Relaxed structures from a DFT study of these cases:
- an O vacancy with added N near the interface of SiO2 on Si(001) (model 3)
- an O vacancy near the interface of SiO2 on Si(001) (model 3)

They can include metastable forms and reference structures, such as a clean host or a free molecule. Learned potentials proposed many of the starting structures, and made any amorphous part.

A periodic cell (H6NO68Si133, charge +1), relaxed in r2SCAN:
208
Lattice="10.8886 0 0 0 10.8886 0 0.5359 0.1607 30.0152" pbc="T T T"
O 2.799 8.213 0.149
O 8.304 2.724 0.243
Si 4.403 4.115 0.637
Si 1.648 7.117 0.6
Si 3.921 9.335 0.617
Si 1.28 1.308 0.715
Si 9.135 9.117 0.743
Si 7.241 1.577 0.774
Si 9.421 3.791 0.826
Si 7.442 7.398 0.762
Si 2.811 5.425 1.839
Si 5.565 8.229 1.935
Si 2.823 0.056 1.969
Si 8.312 5.539 1.962
Si 0.083 8.224 1.969
Si 5.67 2.784 2.065
Si 8.292 10.861 2.097
Si 10.915 2.632 2.173
Si 4.214 1.408 3.334
Si 1.47 4.108 3.312
Si 4.206 6.783 3.255
Si 1.444 9.59 3.344
Si 6.972 4.187 3.399
Si 9.698 6.812 3.374
Si 6.824 9.587 3.405
Si 9.614 1.287 3.522
Si 2.837 8.173 4.633
Si 2.835 2.765 4.689
Si 0.144 5.454 4.732
Si 5.541 5.492 4.718
Si 8.261 8.19 4.687
Si 5.516 0.061 4.766
Si 8.275 2.759 4.76
Si 0.131 10.868 4.815
Si 1.486 1.4 6.089
Si 6.895 1.417 6.112
Si 4.183 4.128 6.073
Si 9.66 4.1 6.096
Si 1.497 6.838 6.063
Si 6.908 6.849 6.079
Si 4.154 9.54 6.062
Si 9.61 9.519 6.107
Si 5.524 2.769 7.445
Si 8.27 5.465 7.423
Si 5.538 8.211 7.437
Si 10.995 8.168 7.433
Si 2.815 10.904 7.441
Si 11.009 2.742 7.458
Si 2.841 5.494 7.453
Si 8.268 10.923 7.453
Si 4.174 1.39 8.788
Si 9.636 1.389 8.825
Si 1.488 4.101 8.8
Si 6.89 4.126 8.793
Si 9.642 6.807 8.786
Si 4.183 6.875 8.835
Si 1.441 9.551 8.803
Si 6.889 9.573 8.809
Si 8.239 2.76 10.149
Si 11.013 5.453 10.138
Si 8.262 8.172 10.115
Si 5.521 0.062 10.163
Si 2.833 2.732 10.171
Si 5.542 5.487 10.167
Si 2.81 8.25 10.209
Si 10.994 10.902 10.186
Si 6.869 1.41 11.532
Si 4.187 4.109 11.526
Si 9.624 4.115 11.473
Si 1.471 6.804 11.517
Si 6.907 6.849 11.514
Si 9.595 9.519 11.488
Si 1.498 1.361 11.553
Si 4.16 9.671 11.589
Si 10.928 2.688 12.789
Si 10.954 8.145 12.829
Si 5.53 8.242 12.833
Si 8.18 10.846 12.818
Si 5.577 2.838 12.937
Si 2.852 5.458 12.9
Si 8.305 5.492 12.851
Si 2.856 0.153 13.096
Si 9.577 1.281 14.091
Si 1.302 4.133 14.1
Si 4.261 6.865 14.214
Si 1.47 9.417 14.178
Si 7.009 4.16 14.274
Si 9.556 6.885 14.264
Si 6.816 9.569 14.272
Si 4.367 1.59 14.517
Si 10.921 10.744 15.396
Si 8.271 2.601 15.517
Si 10.877 5.439 15.517
Si 5.827 5.737 15.588
Si 2.802 8.071 15.588
Si 8.183 8.22 15.638
O 3.86 2.886 15.772
Si 5.563 10.911 15.801
Si 2.221 3.428 16.116
O 1.085 0.879 16.161
Si 9.923 3.66 16.731
Si 4.449 4.358 16.702
Si 1.76 6.303 16.797
N 2.819 4.883 16.896
Si 3.955 9.581 16.937
Si 9.475 9.676 16.878
Si 7.331 1.051 17.04
Si 0.708 2.095 17.185
Si 6.904 7.092 17.273
O 8.46 10.831 17.491
H 3.029 10.482 17.682
O 5.141 3.718 17.991
H 9.624 4.031 18.122
O 10.201 8.825 18.075
O 1.179 6.864 18.229
O 6.951 1.879 18.395
Si 5.367 8.499 18.405
O 0.355 1.374 18.584
Si 6.403 3.302 18.928
O 7.556 4.437 18.932
O 9.587 6.371 18.943
Si 10.74 7.522 18.901
Si 8.009 5.998 19.15
O 6.009 9.773 19.241
O 4.749 7.472 19.534
Si 10.928 1.232 20.164
O 5.803 3.147 20.391
O 11.145 8.061 20.367
O 9.335 1.131 20.497
O 4.705 0.774 20.732
O 7.735 6.321 20.723
Si 5.67 10.368 20.726
O 0.713 10.721 20.653
O 0.641 2.557 20.825
O 3.239 2.904 21.019
Si 4.555 7.636 21.149
Si 4.712 2.313 21.246
Si 10.972 9.371 21.309
O 7.059 10.83 21.379
O 1.596 4.918 21.476
O 3.038 7.219 21.498
O 4.903 9.179 21.524
O 9.38 9.619 21.525
Si 8.627 0.164 21.61
Si 1.797 3.303 21.659
O 5.534 6.669 21.979
Si 7.028 6.099 22.179
Si 2.348 6.041 22.37
O 6.995 4.535 22.615
O 0.799 9.121 22.724
O 5.223 2.491 22.768
O 8.819 0.822 23.063
O 3.512 5.222 23.14
O 1.617 2.779 23.168
O 7.737 6.952 23.356
O 1.375 6.685 23.477
Si 6.238 3.467 23.586
H 2.062 3.214 23.903
Si 0.681 8.069 23.947
O 10.036 7.75 24.256
O 7.279 2.521 24.371
Si 8.14 1.155 24.489
O 5.384 4.313 24.671
Si 3.97 5.089 24.678
Si 8.601 7.21 24.705
O 7.2 10.785 24.93
O 1.375 8.682 25.249
O 2.789 4.192 25.343
O 4.103 6.548 25.339
O 9.355 1.413 25.519
O 8.737 5.801 25.506
O 7.961 8.347 25.673
O 5.444 8.826 25.74
Si 6.895 9.542 25.935
H 2.871 10.614 25.903
O 0.769 2.7 26.169
Si 4.553 7.653 26.438
Si 2.158 9.45 26.438
Si 10.169 2.231 26.644
Si 2.05 3.563 26.638
O 9.351 3.598 26.978
Si 8.973 5.179 26.984
O 3.235 8.374 27.045
O 3.121 2.602 27.366
O 5.281 4.161 27.428
O 6.943 10.172 27.435
O 1.648 4.787 27.605
O 5.403 6.842 27.564
O 1.098 9.956 27.556
O 5.397 1.451 27.729
O 10.189 6.021 27.68
O 7.606 5.36 27.822
O 10.362 1.197 27.883
Si 4.58 2.814 28.022
Si 6.026 5.446 28.11
Si 6.156 0.229 28.489
Si 0.578 5.532 28.556
Si 11.033 10.772 28.574
O 9.919 9.756 29.186
O 1.36 6.741 29.292
H 7.693 7.32 29.344
O 5.083 10.2 29.289
O 7.206 0.92 29.499
O 4.436 3.098 29.613
O 10.903 4.456 29.614
O 5.778 5.351 29.718
H 2.339 2.427 29.753
O 0.973 0.347 29.882

A periodic cell (H6NO68Si133, charge -1), relaxed in r2SCAN:
208
Lattice="10.8886 0 0 0 10.8886 0 0.5359 0.1607 30.0152" pbc="T T T"
O 2.832 8.178 0.146
O 8.341 2.69 0.237
Si 4.407 4.106 0.621
Si 1.677 7.088 0.608
Si 3.95 9.302 0.625
Si 1.302 1.275 0.712
Si 9.159 9.092 0.737
Si 7.263 1.554 0.766
Si 9.454 3.762 0.826
Si 7.471 7.368 0.765
Si 2.834 5.398 1.853
Si 5.595 8.196 1.943
Si 2.843 0.017 1.967
Si 5.687 2.764 2.043
Si 8.343 5.505 1.963
Si 0.108 8.195 1.966
Si 8.312 10.833 2.091
Si 0.062 2.605 2.175
Si 4.245 1.369 3.323
Si 1.508 4.069 3.327
Si 4.242 6.747 3.267
Si 7.001 4.147 3.395
Si 9.734 6.774 3.377
Si 1.474 9.55 3.35
Si 6.86 9.55 3.411
Si 9.647 1.25 3.517
Si 2.87 8.134 4.642
Si 2.876 2.715 4.696
Si 0.18 5.415 4.742
Si 5.579 5.449 4.728
Si 8.299 8.149 4.694
Si 8.308 2.72 4.761
Si 0.161 10.829 4.819
Si 5.549 10.913 4.766
Si 1.521 1.354 6.099
Si 6.933 1.372 6.116
Si 4.233 4.066 6.08
Si 9.698 4.056 6.106
Si 1.541 6.792 6.075
Si 6.952 6.803 6.09
Si 4.194 9.497 6.07
Si 9.65 9.473 6.118
Si 2.883 5.423 7.45
Si 8.318 5.421 7.443
Si 0.149 8.12 7.447
Si 5.578 8.162 7.447
Si 0.156 2.695 7.476
Si 5.583 2.723 7.47
Si 2.855 10.86 7.451
Si 8.301 10.875 7.458
Si 4.215 1.345 8.798
Si 9.665 1.337 8.838
Si 1.527 4.055 8.821
Si 6.965 4.072 8.829
Si 4.245 6.777 8.824
Si 9.691 6.759 8.814
Si 1.492 9.494 8.814
Si 6.93 9.526 8.821
Si 8.304 8.126 10.135
Si 2.889 2.698 10.189
Si 8.311 2.712 10.21
Si 5.615 5.425 10.201
Si 11.055 5.4 10.181
Si 2.858 8.127 10.17
Si 5.559 10.902 10.171
Si 11.027 10.85 10.185
Si 1.526 1.319 11.53
Si 4.214 9.508 11.51
Si 9.641 9.468 11.509
Si 6.877 1.391 11.557
Si 4.258 4.057 11.567
Si 9.709 4.062 11.571
Si 1.533 6.739 11.557
Si 6.99 6.784 11.56
Si 8.217 10.828 12.799
Si 11.097 2.69 12.896
Si 2.939 5.417 12.95
Si 10.978 8.06 12.855
Si 5.594 8.17 12.854
Si 2.837 10.808 12.903
Si 5.559 2.74 13.029
Si 8.354 5.429 12.95
Si 9.593 1.296 14.061
Si 1.442 9.378 14.188
Si 4.17 1.256 14.304
Si 1.586 4.033 14.3
Si 4.316 6.851 14.283
Si 6.91 9.515 14.26
Si 6.978 4.173 14.376
Si 9.715 6.765 14.373
Si 10.883 10.758 15.394
Si 8.392 2.678 15.523
Si 2.814 8.092 15.589
Si 8.35 8.259 15.629
Si 3.008 2.723 15.731
Si 0.291 5.409 15.678
Si 5.872 5.818 15.736
Si 5.595 10.883 15.675
O 1.034 0.965 16.039
O 4.418 3.386 16.172
Si 10.092 3.675 16.797
Si 7.223 1.224 16.934
Si 4.009 9.609 16.878
Si 9.406 9.84 16.945
Si 1.958 6.436 17.064
Si 0.791 2.035 17.244
Si 4.561 4.683 17.221
Si 7.009 7.247 17.244
O 2.332 2.555 17.253
O 8.317 10.977 17.468
N 3.157 5.46 17.622
H 3.106 10.563 17.587
O 6.643 2.152 18.162
H 9.626 4.02 18.154
O 1.107 7.247 18.226
O 9.99 9.039 18.261
Si 5.426 8.578 18.368
O 11.174 1.197 18.54
Si 6.144 3.637 18.703
O 7.499 4.561 18.938
O 9.592 6.469 18.979
Si 10.65 7.71 18.95
Si 7.998 6.107 19.125
O 6.02 9.876 19.223
O 4.881 7.545 19.541
Si 10.847 1.262 20.115
O 5.526 3.365 20.184
O 9.254 1.168 20.46
O 11.062 8.165 20.458
O 4.675 0.88 20.634
O 0.528 2.665 20.654
O 7.721 6.437 20.719
Si 5.626 10.47 20.678
O 0.648 10.835 20.783
Si 4.631 2.423 21.125
O 3.099 2.883 21.105
Si 4.582 7.73 21.12
O 1.554 5.014 21.357
O 3.057 7.286 21.432
Si 10.902 9.469 21.39
O 6.986 10.923 21.412
O 4.848 9.292 21.494
Si 8.556 0.249 21.605
Si 1.64 3.391 21.565
O 9.309 9.704 21.618
O 5.534 6.799 22.037
Si 7.024 6.187 22.157
Si 2.332 6.106 22.259
O 5.256 2.567 22.62
O 6.986 4.615 22.585
O 0.742 9.218 22.805
O 8.771 0.95 23.043
O 1.281 2.961 23.082
O 3.46 5.258 23.062
O 1.374 6.741 23.392
O 7.76 6.986 23.366
Si 6.209 3.524 23.508
H 1.791 3.332 23.809
Si 0.688 8.088 23.949
O 10.068 7.728 24.322
O 7.204 2.577 24.366
Si 8.087 1.224 24.468
O 5.319 4.336 24.598
Si 3.914 5.119 24.594
Si 8.608 7.225 24.715
O 7.18 10.823 24.912
O 2.736 4.224 25.279
O 4.063 6.564 25.296
O 1.417 8.641 25.266
O 9.299 1.462 25.515
O 8.716 5.819 25.535
O 7.977 8.385 25.667
O 5.454 8.822 25.698
Si 6.892 9.565 25.903
H 2.879 10.608 25.898
O 0.766 2.687 26.144
Si 4.563 7.645 26.393
Si 2.183 9.437 26.44
Si 10.163 2.234 26.631
Si 2.045 3.571 26.585
O 9.378 3.612 26.995
Si 8.983 5.189 27.001
O 3.276 8.382 27.052
O 3.138 2.622 27.3
O 5.322 4.137 27.399
O 6.932 10.176 27.411
O 5.427 6.817 27.499
O 1.643 4.777 27.574
O 1.12 9.944 27.556
O 5.377 1.431 27.732
O 10.2 6.03 27.699
O 10.367 1.172 27.849
O 7.624 5.348 27.853
Si 4.583 2.813 27.993
Si 6.035 5.434 28.089
Si 6.16 0.219 28.485
Si 0.595 5.516 28.555
Si 11.038 10.758 28.563
O 9.931 9.733 29.172
O 1.398 6.71 29.29
H 7.716 7.295 29.347
O 5.111 10.177 29.298
O 7.225 0.918 29.473
O 4.421 3.111 29.578
O 10.929 4.428 29.605
H 2.369 2.374 29.735
O 5.755 5.357 29.691
O 0.963 0.339 29.874

A periodic cell (H6NO68Si133, net moment 1 μB), relaxed in r2SCAN:
208
Lattice="10.8886 0 0 0 10.8886 0 0.5359 0.1607 30.0152" pbc="T T T"
O 2.827 8.199 0.13
O 8.334 2.711 0.232
Si 4.427 4.111 0.629
Si 1.671 7.111 0.59
Si 3.949 9.319 0.607
Si 1.307 1.293 0.706
Si 9.163 9.103 0.744
Si 7.269 1.566 0.765
Si 9.443 3.781 0.826
Si 7.475 7.382 0.762
Si 2.836 5.417 1.827
Si 5.595 8.215 1.927
Si 2.853 0.039 1.956
Si 8.342 5.525 1.966
Si 0.116 8.215 1.966
Si 5.703 2.777 2.051
Si 8.324 10.852 2.09
Si 0.06 2.623 2.163
Si 4.239 6.767 3.247
Si 4.253 1.39 3.313
Si 1.509 4.095 3.301
Si 1.483 9.576 3.342
Si 7.006 4.168 3.398
Si 9.739 6.796 3.369
Si 6.861 9.571 3.394
Si 9.654 1.274 3.513
Si 2.878 8.157 4.629
Si 2.883 2.75 4.666
Si 0.189 5.439 4.724
Si 5.576 5.475 4.712
Si 8.301 8.175 4.676
Si 5.557 0.047 4.752
Si 8.318 2.744 4.757
Si 0.174 10.86 4.812
Si 1.542 1.397 6.073
Si 6.939 1.395 6.102
Si 4.226 4.098 6.064
Si 9.709 4.086 6.09
Si 1.543 6.818 6.059
Si 6.952 6.83 6.065
Si 4.204 9.523 6.052
Si 9.653 9.503 6.096
Si 0.182 2.735 7.449
Si 5.581 2.751 7.441
Si 2.884 5.458 7.443
Si 8.321 5.455 7.412
Si 0.15 8.152 7.423
Si 5.589 8.191 7.425
Si 2.872 10.902 7.421
Si 8.312 10.903 7.444
Si 4.238 1.368 8.784
Si 9.701 1.371 8.794
Si 1.526 4.097 8.822
Si 6.963 4.102 8.782
Si 4.244 6.825 8.804
Si 9.683 6.798 8.786
Si 1.495 9.547 8.765
Si 6.943 9.544 8.804
Si 8.338 2.746 10.128
Si 2.86 8.213 10.125
Si 8.318 8.16 10.135
Si 2.895 2.716 10.161
Si 5.618 5.457 10.154
Si 11.041 5.463 10.164
Si 5.592 10.923 10.156
Si 11.036 10.876 10.161
Si 1.536 1.334 11.512
Si 6.998 1.379 11.486
Si 4.267 4.083 11.509
Si 9.668 4.111 11.52
Si 6.979 6.812 11.532
Si 1.493 6.875 11.493
Si 9.659 9.508 11.512
Si 4.209 9.569 11.503
Si 11.03 2.696 12.798
Si 2.894 5.498 12.787
Si 5.591 8.21 12.817
Si 8.282 10.85 12.847
Si 5.656 2.739 12.867
Si 8.34 5.473 12.941
Si 10.988 8.161 12.904
Si 2.852 10.861 12.941
Si 9.679 1.313 14.136
Si 1.46 4.154 14.064
Si 4.342 1.315 14.202
Si 4.269 6.851 14.17
Si 6.907 9.513 14.249
Si 6.993 4.105 14.306
Si 1.468 9.444 14.304
Si 9.667 6.837 14.373
Si 3.436 3.314 14.826
Si 8.404 2.673 15.546
Si 5.506 5.447 15.59
Si 11.129 5.416 15.6
Si 2.849 8.031 15.625
Si 11.024 10.912 15.578
Si 8.2 8.182 15.701
Si 5.59 10.87 15.661
N 4.176 4.327 16.028
O 1.207 1.122 16.247
Si 10.094 3.718 16.803
Si 7.182 1.214 16.916
Si 3.996 9.62 16.889
Si 9.36 9.837 16.983
Si 1.857 6.362 17.06
Si 6.718 6.987 17.205
Si 0.936 2.266 17.382
O 8.275 0.1 17.508
Si 3.345 4.393 17.539
H 3.043 10.553 17.552
O 2.34 3.082 17.704
O 6.403 2.155 18.026
H 9.624 4.153 18.132
O 1.005 7.11 18.256
O 9.972 9.012 18.273
Si 5.314 8.498 18.398
O 0.381 1.377 18.63
O 4.634 4.242 18.553
Si 6.038 3.467 18.922
O 7.327 4.463 18.912
O 9.42 6.453 18.89
Si 10.538 7.639 18.956
Si 7.847 6.014 19.106
O 5.982 9.725 19.293
O 4.641 7.487 19.522
Si 10.897 1.199 20.184
O 5.795 2.958 20.42
O 9.292 1.093 20.471
O 10.953 8.038 20.47
O 7.673 6.299 20.715
O 0.659 10.685 20.698
O 4.612 0.661 20.848
Si 5.634 10.3 20.777
O 0.583 2.503 20.915
O 3.203 2.828 21.099
Si 4.5 7.583 21.141
Si 4.674 2.215 21.307
Si 10.899 9.367 21.393
O 7.012 10.826 21.41
O 1.571 4.868 21.46
O 2.974 7.194 21.504
Si 8.574 0.203 21.634
O 4.92 9.087 21.59
Si 1.758 3.255 21.706
O 9.331 9.664 21.691
O 5.45 6.553 21.934
Si 6.964 6.042 22.156
Si 2.293 6.003 22.36
O 6.969 4.477 22.602
O 5.197 2.439 22.827
O 0.793 9.103 22.775
O 8.749 0.961 23.042
O 3.457 5.198 23.143
O 1.564 2.797 23.236
O 7.631 6.903 23.359
O 1.308 6.627 23.469
Si 6.207 3.447 23.608
H 2.049 3.237 23.944
Si 0.624 8.009 23.952
O 9.961 7.71 24.182
Si 8.118 1.189 24.504
O 7.226 2.539 24.468
O 5.363 4.344 24.662
Si 3.945 5.102 24.67
Si 8.541 7.173 24.673
O 7.221 10.775 24.916
O 4.08 6.571 25.31
O 1.277 8.554 25.309
O 2.786 4.2 25.364
O 9.357 1.419 25.517
O 8.721 5.776 25.491
O 7.933 8.318 25.655
O 5.431 8.843 25.738
H 2.787 10.535 25.768
Si 6.896 9.537 25.921
O 0.774 2.696 26.196
Si 4.544 7.659 26.42
Si 2.112 9.401 26.407
Si 10.168 2.227 26.651
Si 2.059 3.557 26.655
O 9.347 3.592 26.983
Si 8.976 5.174 26.974
O 3.226 8.376 27.033
O 3.14 2.591 27.363
O 5.303 4.148 27.416
O 6.966 10.166 27.42
O 5.397 6.832 27.534
O 1.103 9.967 27.54
O 1.671 4.779 27.626
O 5.417 1.439 27.721
O 10.205 6.013 27.653
O 7.614 5.372 27.816
O 10.351 1.186 27.886
Si 4.602 2.804 28.016
Si 6.031 5.445 28.094
Si 6.181 0.218 28.481
Si 0.586 5.535 28.552
Si 11.038 10.767 28.572
O 9.938 9.737 29.181
O 1.364 6.749 29.283
H 7.734 7.302 29.342
O 5.112 10.183 29.277
O 7.233 0.911 29.485
O 4.464 3.09 29.605
O 10.905 4.462 29.606
H 2.369 2.403 29.737
O 5.783 5.355 29.7
O 0.984 0.341 29.872

A periodic cell (H6NO68Si133, charge -1), relaxed in r2SCAN:
208
Lattice="10.8886 0 0 0 10.8886 0 0.5359 0.1607 30.0152" pbc="T T T"
O 2.809 8.183 0.142
O 8.315 2.694 0.244
Si 4.404 4.108 0.638
Si 1.655 7.094 0.607
Si 3.931 9.307 0.611
Si 1.278 1.288 0.72
Si 9.134 9.097 0.733
Si 7.241 1.557 0.779
Si 9.428 3.764 0.835
Si 7.446 7.371 0.759
Si 2.811 5.4 1.849
Si 5.567 8.196 1.936
Si 2.82 0.02 1.959
Si 8.311 5.509 1.963
Si 0.08 8.197 1.964
Si 5.666 2.761 2.062
Si 8.287 10.831 2.097
Si 10.918 2.604 2.184
Si 4.212 1.369 3.326
Si 1.478 4.073 3.324
Si 4.21 6.75 3.264
Si 1.445 9.553 3.343
Si 6.973 4.152 3.403
Si 9.7 6.777 3.374
Si 6.827 9.549 3.409
Si 9.615 1.249 3.524
Si 2.832 8.133 4.636
Si 2.836 2.713 4.695
Si 0.141 5.414 4.736
Si 5.539 5.448 4.728
Si 8.259 8.145 4.693
Si 8.272 2.717 4.764
Si 0.126 10.823 4.819
Si 5.51 10.907 4.764
Si 1.48 1.351 6.097
Si 6.889 1.369 6.112
Si 4.188 4.065 6.08
Si 9.659 4.054 6.103
Si 1.496 6.792 6.067
Si 6.909 6.8 6.089
Si 4.15 9.494 6.066
Si 9.607 9.47 6.115
Si 2.827 5.418 7.444
Si 8.27 5.412 7.438
Si 10.989 8.114 7.443
Si 5.527 8.155 7.441
Si 2.81 10.854 7.447
Si 5.536 2.716 7.466
Si 10.995 2.685 7.47
Si 8.251 10.868 7.454
Si 4.169 1.338 8.795
Si 9.608 1.332 8.834
Si 1.469 4.045 8.814
Si 6.915 4.063 8.826
Si 4.183 6.773 8.814
Si 9.639 6.751 8.806
Si 1.438 9.494 8.807
Si 6.875 9.519 8.814
Si 8.245 8.116 10.123
Si 2.833 2.688 10.176
Si 8.248 2.693 10.215
Si 5.55 5.416 10.181
Si 10.984 5.377 10.174
Si 2.796 8.123 10.164
Si 10.967 10.845 10.177
Si 5.505 10.887 10.172
Si 1.464 1.318 11.518
Si 1.463 6.721 11.53
Si 6.915 6.778 11.535
Si 4.147 9.505 11.511
Si 9.579 9.459 11.495
Si 6.824 1.361 11.572
Si 4.203 4.045 11.55
Si 9.633 4.048 11.579
Si 10.894 8.026 12.822
Si 5.539 8.169 12.841
Si 8.175 10.805 12.822
Si 11.049 2.69 12.897
Si 2.882 5.414 12.915
Si 8.238 5.406 12.935
Si 2.761 10.808 12.898
Si 5.482 2.714 13.02
Si 9.564 1.281 14.073
Si 1.358 9.347 14.14
Si 4.254 6.839 14.249
Si 4.069 1.276 14.315
Si 1.544 4.054 14.284
Si 9.585 6.754 14.326
Si 6.838 9.497 14.277
Si 6.881 4.13 14.382
Si 10.798 10.67 15.393
Si 8.347 2.664 15.514
Si 2.752 8.089 15.536
Si 11.043 5.412 15.597
Si 8.211 8.166 15.664
Si 5.509 10.887 15.667
Si 2.833 2.66 15.787
Si 5.678 5.696 15.751
O 1.036 0.729 16.106
O 4.163 3.177 16.579
Si 10.116 3.608 16.738
Si 7.181 1.195 16.899
Si 3.962 9.565 16.87
Si 9.296 9.765 16.935
Si 1.761 6.479 16.958
Si 0.962 2.039 17.081
Si 4.263 4.678 17.254
Si 6.906 7.075 17.281
O 8.247 10.937 17.434
N 2.814 5.371 17.551
H 3.078 10.497 17.63
H 9.771 3.921 18.138
O 1.016 7.384 18.116
O 6.681 2.104 18.167
O 9.865 9.069 18.314
Si 5.367 8.516 18.374
O 0.568 1.36 18.529
O 5.211 4.385 18.561
Si 10.601 7.758 18.949
Si 6.441 3.461 19.018
O 9.6 6.474 18.982
O 7.771 4.402 19.062
Si 8.047 6.011 19.166
O 5.935 9.845 19.198
O 4.788 7.53 19.565
Si 11.062 1.291 20.085
O 9.456 1.224 20.424
O 11.071 8.173 20.449
O 6.061 2.984 20.507
O 0.774 2.626 20.738
O 7.749 6.365 20.748
Si 5.708 10.408 20.702
O 0.799 10.803 20.702
O 4.693 0.769 20.859
O 3.394 3.018 20.987
Si 4.625 7.683 21.166
O 7.135 10.927 21.227
Si 4.816 2.328 21.288
O 1.681 4.991 21.415
Si 11.009 9.492 21.376
Si 8.673 0.333 21.544
Si 1.919 3.377 21.57
O 3.093 7.329 21.552
O 5.064 9.195 21.576
O 9.444 9.806 21.666
O 5.545 6.663 22.014
Si 7.053 6.127 22.19
Si 2.384 6.111 22.339
O 7.042 4.572 22.677
O 5.23 2.548 22.848
O 0.851 9.204 22.786
O 8.722 1.075 22.98
O 1.713 2.838 23.081
O 3.515 5.281 23.152
O 1.365 6.713 23.436
O 7.757 6.996 23.37
Si 6.246 3.532 23.642
H 2.167 3.264 23.814
Si 0.711 8.096 23.949
O 10.065 7.791 24.276
Si 8.122 1.234 24.462
O 7.24 2.592 24.506
O 5.396 4.418 24.704
Si 3.964 5.152 24.683
Si 8.628 7.245 24.705
O 7.239 10.808 24.882
O 2.803 4.223 25.344
O 1.418 8.636 25.285
O 4.058 6.606 25.363
O 9.374 1.427 25.473
O 8.761 5.834 25.513
O 7.992 8.381 25.682
O 5.474 8.846 25.726
Si 6.922 9.578 25.903
H 2.845 10.64 25.886
O 0.781 2.696 26.143
Si 4.574 7.692 26.445
Si 2.174 9.463 26.446
Si 10.178 2.232 26.611
Si 2.053 3.569 26.615
O 9.369 3.603 26.955
Si 8.979 5.183 26.978
O 3.289 8.445 27.083
O 3.117 2.604 27.351
O 5.274 4.16 27.429
O 6.956 10.214 27.402
O 1.633 4.775 27.595
O 5.424 6.849 27.553
O 1.103 9.96 27.558
O 5.378 1.446 27.739
O 10.182 6.016 27.706
O 10.356 1.189 27.849
O 7.604 5.34 27.809
Si 4.57 2.815 28.02
Si 6.027 5.444 28.103
Si 6.157 0.227 28.484
Si 0.577 5.513 28.565
Si 11.02 10.772 28.565
O 9.91 9.748 29.172
O 1.371 6.716 29.293
H 7.694 7.295 29.34
O 5.106 10.168 29.28
O 7.206 0.917 29.491
O 4.422 3.101 29.608
O 10.91 4.428 29.618
O 5.776 5.345 29.711
H 2.343 2.401 29.756
O 0.944 0.353 29.876
